First-principles data

crystal & space group & method & theoretical smallest direct gap [eV] \\
\hline
TlUBr$_6$ & Cc, no. 9 & HSE06 & 2.85 \\